{"compound": "amorphous Ge33Te67", "method": "r2SCAN with HSE06's shift", "remark": "a learned potential made the glass", "refractive index at 1550 nm": 4.642}
{"compound": "glassy Si-Al-P-O (cation ratio Si:Al:P = 62:25:13)", "method": "r2SCAN+rVV10", "remark": "a learned potential made the glass", "density [g/cm³]": 2.322, "Young's modulus [GPa]": 68.5, "mean coordination of the cations": 4.02, "mean bond length [Å]": 1.642, "formation energy [eV/atom]": -2.92}
{"compound": "glassy germanium-silicon-selenium (33 at.% Ge, 17 at.% Si and 50 at.% Se)", "method": "r2SCAN with HSE06's shift", "remark": "a learned potential made the glass", "refractive index at 1550 nm": 2.979}
{"compound": "glassy Si27.7Al12.5O31.1N28.7", "method": "r2SCAN with HSE06's shift", "remark": "a learned potential made the glass", "computed Tauc gap [eV]": 5.03, "refractive index at 633 nm": 1.801}
{"compound": "glassy boron-carbon (5 at.% B and 95 at.% C, 2.781 g/cm3)", "method": "r2SCAN+rVV10", "remark": "a learned potential made the glass", "Young's modulus [GPa]": 509, "mean coordination": 3.50, "mean bond length [Å]": 1.512, "formation energy [eV/atom]": 0.620, "pressure [GPa]": 2.2}
{"compound": "glassy gallium-silicon-antimony-tellurium (14 at.% Ga, 19 at.% Si, 31 at.% Sb and 36 at.% Te)", "method": "r2SCAN+rVV10", "remark": "a learned potential made the glass", "density [g/cm³]": 5.243, "Young's modulus [GPa]": 32.6, "mean coordination": 3.15, "mean bond length [Å]": 2.679, "formation energy [eV/atom]": -0.00613}
{"compound": "glassy germanium-antimony-tellurium-sulfur (20 at.% Ge, 7 at.% Sb, 23 at.% Te and 50 at.% S)", "method": "r2SCAN with HSE06's shift", "remark": "a learned potential made the glass; this method failed a lab check: Tauc gap, between like materials", "computed Tauc gap [eV]": 1.36}
{"compound": "glassy germanium-silicon-tellurium-selenium (15 at.% Ge, 21 at.% Si, 56 at.% Te and 8 at.% Se)", "method": "r2SCAN meta-GGA", "remark": "a learned potential made the glass", "static dielectric constant": 12.6}